First-principles data

trigonal PdAu2Cu4Sn5 in No. 156, substitutional Mn on the Cu site (Mn_Cu) (site 1 of 4), 1 in 12 by GGA-PBEsol (remark: doubtful) -> net spin moment of the cell 2.767 μB
triclinic MnHgC4N4Se4 in No. 1, substitutional S on the Se site (S_Se), 1 in 8 by GGA-PBEsol (remark: doubtful: it relaxed to a cell whose proportions differ from the given one's by over 8%) -> net spin moment of the cell 10 μB, largest spin moment on one atom 3.848 μB
trigonal Cd2Zn2SeTe3 in No. 156, substitutional Sb on the Te site (Sb_Te) (site 2 of 3), 1 in 12 by r2SCAN+D3(BJ)-ATM (remark: doubtful: the moment doesn't fit the electron count, so bands are partly filled on this k-mesh) -> net spin moment of the cell 0.556 μB, largest spin moment on one atom 0.136 μB
YScN2 in R3m, neutral N interstitial, 48-atom cell by r²SCAN -> net spin moment of the cell 1 μB